1. β-WB (Cmcm): AM05 average DOS within approximately ±0.2 eV of the Fermi level 0.403 states/eV per atom, average v$_F$ 6.517 10⁵ m/s
2. orthorhombic PbS (Cmcm, no. 63): LDA m$_e$* 0.14 m_0 [lab value: PbS (halite, Fm-3m): electron mass 0.16 m_e]
3. trigonal Pb$_8$Si$_3$Sn (P3m1, no. 156): LDA (remark: doubtful: it includes the strain energy of another functional's geometry) ΔH$_f$ 0.41 eV/atom
4. Y4AuAsSe2 (P2/m): HSE06 (remark: doubtful: it includes the strain energy of another functional's geometry) ΔH$_f$ -1.66 eV/atom